DFT results

Formula & Symmetry & Theory & Volume [Å^3/atom] \\
\hline
Ga$_2$FeZr$_6$ & #189 & r²SCAN & 20 \\